| Formula | Space group | Case | Functional | Remark | Result | measured |
|---|---|---|---|---|---|---|
| orthorhombic CuAgRuO4 | Imma, orthorhombic | neutral Ag_{Ru}, 28-atom cell, chemical potentials of the pure elements | DFT-PBEsol | doubtful | formation energy 2.1 eV | - |
| tetragonal GaIn2Zr | I4/mmm, tetragonal | - | mTASK | - | density of states within about 0.2 eV of the Fermi level 0.247 states/eV per atom; mean Fermi velocity 8.908 10⁵ m/s | - |
| monoclinic CrMoNb2N4 | C2/m, monoclinic | neutral Cr_{Nb}, 32-atom cell, chemical potentials of the pure elements | hybrid DFT (HSE06) | doubtful: it includes the strain energy of another functional's geometry | formation energy 2.9 eV | - |
| tetragonal Al4CuCo2Pt | I4/mmm, tetragonal | - | DFT-PBEsol | - | formation energy -0.6 eV per atom | - |
| TiNiGe | P4/nmm | neutral Ni vacancy, 24-atom cell | hybrid DFT (HSE06) | - | density of states within about 0.4 eV of the Fermi level 0.333 states/eV per atom | - |
| monoclinic BaH2Cu3V2O10 | C2/m, monoclinic | neutral Vac_{Cu} (2-fold site), calculated in a cell of 36 atoms | DFT (r2SCAN) | not the ground state | mean outward shift of the defect site's first shell of neighbours -0.131 Å; largest shift of a host atom 0.395 Å | - |
| V4Co5 | I4/mmm | (100) surface, 7.6 Å film | DFT-PBEsol | - | surface energy 3.4 J/m² | - |
| trigonal Ga5InSb6 | P3m1, trigonal | neutral V_{Sb} (site 1 of 6), calculated in a cell of 36 atoms | DFT (r2SCAN) | - | computed gap between filled and empty levels 0.000 eV | - |
| rhombohedral La8As5S3 | R-3m, rhombohedral | - | DFT (r2SCAN) | - | lattice constant a 8.619 Å; lattice constant c 21.05 Å; density 5.821 g/cm³; mean distance to the nearest neighbour 3.042 Å; mean distance from As to its 6 nearest neighbours 3.045 Å | - |
| Cu2GeSe3 | P31m | - | DFT-PBEsol | - | density of states within about 0.4 eV of the Fermi level 0.462 states/eV per atom | - |
| Nb2SnPtS8 | - | neutral V_{S} (site 1 of 8) in a sheet, calculated in a cell of 36 atoms | DFT (r2SCAN) | - | height between the outermost atoms 3.374 Å; mean outward shift of the defect site's first shell of neighbours 0.540 Å; largest shift of a host atom 0.744 Å | - |
| Ti3CN2 | Cmcm | (010) surface, 12.7 Å film | N12 | - | work function 3.2 eV | - |
| monoclinic ZnHg7AsTe7 | Cm, monoclinic | intermediate pair configuration | hybrid DFT (HSE06) | - | computed gap between filled and empty levels 0.000 eV | - |
| triclinic Cu11NiLa | P-1, triclinic | neutral V_{Cu} (next to 8 Cu and 2 Ni), calculated in a cell of 26 atoms | hybrid DFT (HSE06) | - | density of states within about 0.4 eV of the Fermi level 0.281 states/eV per atom | - |
| cubic InAgNi4 | F-43m, cubic | - | DFT-PBEsol | not the ground state; doubtful | density of states within about 0.4 eV of the Fermi level 1.040 states/eV per atom | - |
| BiAu | - | (001) film, roughly 12 Å in thickness, outermost Au sites occupied by Pd | DFT (r2SCAN) | doubtful | density of states within about 0.2 eV of the Fermi level 0.506 states/eV per atom | - |
| YWO4 | C2/c | (010) surface, 5.5 Å film | hybrid DFT (HSE06) | doubtful: it includes the strain energy of another functional's geometry | surface energy 0.7 J/m² | - |
| monoclinic AgCsTeS3 | P21/c, monoclinic | Sb_{S} (site 3 of 3), substituted fraction x = 1/12 | hybrid DFT (HSE06) | doubtful: a hybrid seldom loses a moment, so this one has probably kept a false state from its start | computed widest gap near the Fermi level 1.649 eV; computed gap between filled and empty levels 0.000 eV; net spin moment of the cell 0.000 μB; largest spin moment on one atom 0.001 μB | undoped AgCsTeS3 (β-KAgTeS3 type): band gap 2.4 eV |
| Ti3Pt2NiGe3 | Imm2 | Al substituting for Ge (next to 2 Ni, 2 Pt and 6 Ti), 1 in 12 | DFT (r2SCAN) | - | lattice constant a 4.129 Å; lattice constant b 12.39 Å; lattice constant c 5.875 Å; mean distance from the doped site to its 10 nearest neighbours 2.747 Å; change in volume per atom 0.326 % | - |
| rhombohedral Zn7Ti3Sc3 | R3m, rhombohedral | - | DFT (r2SCAN) | doubtful | volume 17 Å³ per atom | - |
| tetragonal CuIrSc2 | P4/mmm, tetragonal | - | optB88-vdW | - | density of states within about 0.4 eV of the Fermi level 0.630 states/eV per atom | - |
| orthorhombic PdSr2O4(010) surface | Pbam, orthorhombic | 14.6 Å thick film | MACE-MPA-0+D3(BJ) (machine-learned potential) | - | surface energy 1.7 J/m² | - |
| monoclinic Cu2ThBa2Se5(010) surface | C2/m, monoclinic | 8.4 Å thick film | HSEsol | - | electron affinity 2.8 eV | - |
| Pt2AuSn4 | - | (0001) film, about 9 Å thick (on the ordered crystal's own axes), with Ge for the outermost Sn | MVS | doubtful | density of states within about 0.2 eV of the Fermi level 0.563 states/eV per atom | - |
| orthorhombic PbCsIBr2 | Cmc21, orthorhombic | - | hybrid DFT (HSE06) | doubtful: it includes the strain energy of another functional's geometry | energy of mixing from CsPbI3 and CsPbBr3 in the Cmcm structure -3.925 meV/atom | - |
| RuWO5 | Pmma | - | DFT (r2SCAN) | - | density of states within about 0.4 eV of the Fermi level 0.187 states/eV per atom | - |
| Sc2Au3In | P-3m1 | (10-10) surface, 8.2 Å film | mBEEF | - | work function 4.1 eV | - |
| tetragonal MnRb3H5 | I4/mcm, tetragonal | Co_{Mn}, substituted fraction x = 1/4 | PBEsol+DMFT | not the ground state | largest lasting moment of a d shell in the paramagnet 4.700 μB; largest instantaneous moment of a d shell 4.733 μB | - |
| trigonal InSiO3(11-20) surface | P-31m, trigonal | 9.5 Å thick film | r2SCAN+D4 | - | ionization energy 7.4 eV | - |
| Hf2MoRu | P4/mmm | - | PET-OMat-S (machine-learned potential) | - | volume 18 Å³ per atom | - |
| hexagonal AgPdZr(11-20) surface | P63/mmc, hexagonal | 9.4 Å thick film | rev-vdW-DF2 | doubtful: it includes the strain energy of another functional's geometry | surface energy 1.6 J/m² | - |
| orthorhombic FeLa3C3(110) surface | Cmcm, orthorhombic | 13.4 Å thick film | SOGGA | - | density of states within about 0.2 eV of the Fermi level 0.643 states/eV per atom; spin polarisation near the Fermi level -7.41 %; largest spin moment on one atom 0.686 μB | - |